DFT results

With SevenNet-l3i5+D3(BJ) (machine-learned potential), we obtain for Al$_4$GaAs$_2$P$_3$ [P1, no. 1] an energy of mixing from GaAl4As5 and GaAl4P5 in the I-4 structure of -2.112 meV/atom.